DFT results

Ni$_{3}$Si (Pm-3m, no. 221) by RPBE (remark: not checked against measurements; uses lower magnetic states in which it wasn't relaxed) => Schottky defect formation energy per formula unit, non-interacting defects 5.93 eV, formation energy of a well-separated antisite pair 2.06 eV, nickel vacancy-interstitial pair formation energy, defects far apart 4.39 eV, silicon vacancy-interstitial pair formation energy, defects far apart 5.65 eV
NiSi (Pnma) by RPBE (remark: not checked against measurements) => Schottky defect formation energy per formula unit, non-interacting defects 2.49 eV, formation energy of a well-separated antisite pair 3.74 eV, nickel vacancy-interstitial pair formation energy, defects far apart 2.45 eV, silicon vacancy-interstitial pair formation energy, defects far apart 4.55 eV
PtAl (P2$_{1}$3, no. 198) by DFT-r2SCAN (remark: not checked against measurements) => Schottky defect formation energy per formula unit, non-interacting defects 3.20 eV, formation energy of a well-separated antisite pair 3.98 eV, platinum vacancy-interstitial pair formation energy, defects far apart 5.69 eV, aluminum vacancy-interstitial pair formation energy, defects far apart 6.88 eV
Al$_{3}$Nb (I4/mmm, no. 139), D022 structure by DFT-PBEsol (remark: not checked against measurements) => Schottky defect formation energy per formula unit, non-interacting defects 7.69 eV, formation energy of a well-separated antisite pair 4.39 eV, aluminum vacancy-interstitial pair formation energy, defects far apart 5.76 eV, niobium vacancy-interstitial pair formation energy, defects far apart 8.76 eV
Ni$_{2}$Al$_{3}$ (P-3m1, no. 164) by RPBE (remark: not checked against measurements) => Schottky defect formation energy per formula unit, non-interacting defects 9.15 eV, formation energy of a well-separated antisite pair 2.79 eV, nickel vacancy-interstitial pair formation energy, defects far apart 1.22 eV, aluminum vacancy-interstitial pair formation energy, defects far apart 3.18 eV
OsAl (Pm-3m, no. 221) by DFT-PBEsol (remark: not checked against measurements; uses lower magnetic states in which it wasn't relaxed) => Schottky defect formation energy per formula unit, non-interacting defects 4.98 eV, formation energy of a well-separated antisite pair 2.21 eV, osmium vacancy-interstitial pair formation energy, defects far apart 7.81 eV, aluminum vacancy-interstitial pair formation energy, defects far apart 9.35 eV
ScSi (Cmcm, no. 63) by DFT-PBEsol (remark: not checked against measurements) => Schottky defect formation energy per formula unit, non-interacting defects 4.53 eV, formation energy of a well-separated antisite pair 6.80 eV, scandium vacancy-interstitial pair formation energy, defects far apart 7.71 eV, silicon vacancy-interstitial pair formation energy, defects far apart 5.22 eV
IrAl (Pm-3m, no. 221) by DFT-PBEsol (remark: not checked against measurements; pairs of vacancies form at almost no cost in this crystal) => Schottky defect formation energy per formula unit, non-interacting defects 0.23 eV, formation energy of a well-separated antisite pair 5.73 eV, iridium vacancy-interstitial pair formation energy, defects far apart 7.95 eV, aluminum vacancy-interstitial pair formation energy, defects far apart 8.72 eV
Zr$_{2}$Si (I4/mcm, no. 140) by DFT-r2SCAN (remark: not checked against measurements; uses lower magnetic states in which it wasn't relaxed) => Schottky defect formation energy per formula unit, non-interacting defects 10.15 eV, formation energy of a well-separated antisite pair 5.98 eV, zirconium vacancy-interstitial pair formation energy, defects far apart 10.11 eV, silicon vacancy-interstitial pair formation energy, defects far apart 6.46 eV
HfAl (Cmcm, no. 63) by DFT-r2SCAN (remark: not checked against measurements) => Schottky defect formation energy per formula unit, non-interacting defects 5.30 eV, formation energy of a well-separated antisite pair 2.68 eV, hafnium vacancy-interstitial pair formation energy, defects far apart 7.43 eV, aluminum vacancy-interstitial pair formation energy, defects far apart 5.55 eV
Pd2Si (P-62m) by DFT-r2SCAN (remark: not checked against measurements; the crystal distorts easily, so it may depend on the cell) => Schottky defect formation energy per formula unit, non-interacting defects 3.27 eV, formation energy of a well-separated antisite pair 3.55 eV, palladium vacancy-interstitial pair formation energy, defects far apart 1.67 eV
Al$_{3}$Li (Pm-3m, no. 221) by RPBE (remark: not checked against measurements) => Schottky defect formation energy per formula unit, non-interacting defects 3.16 eV, formation energy of a well-separated antisite pair 0.49 eV, aluminum vacancy-interstitial pair formation energy, defects far apart 3.10 eV, lithium vacancy-interstitial pair formation energy, defects far apart 2.53 eV
Al$_{3}$Y (P6$_{3}$/mmc, no. 194) by RPBE (remark: not checked against measurements) => Schottky defect formation energy per formula unit, non-interacting defects 5.92 eV, formation energy of a well-separated antisite pair 4.03 eV, aluminum vacancy-interstitial pair formation energy, defects far apart 4.49 eV, yttrium vacancy-interstitial pair formation energy, defects far apart 6.27 eV
Mo$_{3}$Si (Pm-3n, no. 223) by RPBE (remark: not checked against measurements) => Schottky defect formation energy per formula unit, non-interacting defects 8.34 eV, formation energy of a well-separated antisite pair 3.42 eV, molybdenum vacancy-interstitial pair formation energy, defects far apart 9.08 eV
Os$_{2}$Al$_{3}$ (I4/mmm, no. 139) by DFT-PBEsol (remark: not checked against measurements; uses lower magnetic states in which it wasn't relaxed) => Schottky defect formation energy per formula unit, non-interacting defects 10.80 eV, formation energy of a well-separated antisite pair 2.72 eV, osmium vacancy-interstitial pair formation energy, defects far apart 8.72 eV, aluminum vacancy-interstitial pair formation energy, defects far apart 7.50 eV
CuAl (C2/m, no. 12), cell with β = 125° by DFT-PBEsol (remark: not checked against measurements) => Schottky defect formation energy per formula unit, non-interacting defects 1.40 eV, formation energy of a well-separated antisite pair 0.91 eV, copper vacancy-interstitial pair formation energy, defects far apart 0.92 eV, aluminum vacancy-interstitial pair formation energy, defects far apart 2.57 eV
ZrSi (Cmcm, no. 63) by DFT-PBEsol (remark: not checked against measurements) => Schottky defect formation energy per formula unit, non-interacting defects 4.88 eV, formation energy of a well-separated antisite pair 8.11 eV, zirconium vacancy-interstitial pair formation energy, defects far apart 11.36 eV, silicon vacancy-interstitial pair formation energy, defects far apart 6.87 eV
NiSi2 (Fm-3m) by DFT-PBEsol (remark: not checked against measurements; which defect holds an off-stoichiometry is unsure) => Schottky defect formation energy per formula unit, non-interacting defects 2.36 eV, formation energy of a well-separated antisite pair 2.01 eV, nickel vacancy-interstitial pair formation energy, defects far apart 3.06 eV, silicon vacancy-interstitial pair formation energy, defects far apart 4.40 eV
Rh$_{2}$Si (Pnma, no. 62) by RPBE (remark: not checked against measurements) => Schottky defect formation energy per formula unit, non-interacting defects 4.01 eV, formation energy of a well-separated antisite pair 3.86 eV, rhodium vacancy-interstitial pair formation energy, defects far apart 5.14 eV, silicon vacancy-interstitial pair formation energy, defects far apart 4.99 eV
Al2La (Fd-3m) by DFT-PBEsol (remark: not checked against measurements) => Schottky defect formation energy per formula unit, non-interacting defects 4.42 eV, formation energy of a well-separated antisite pair 3.43 eV, aluminum vacancy-interstitial pair formation energy, defects far apart 4.75 eV, lanthanum vacancy-interstitial pair formation energy, defects far apart 7.18 eV
Ru$_{2}$Al$_{3}$ (I4/mmm, no. 139) by RPBE (remark: not checked against measurements; uses lower magnetic states in which it wasn't relaxed) => Schottky defect formation energy per formula unit, non-interacting defects 9.77 eV, formation energy of a well-separated antisite pair 3.54 eV, ruthenium vacancy-interstitial pair formation energy, defects far apart 7.59 eV, aluminum vacancy-interstitial pair formation energy, defects far apart 6.84 eV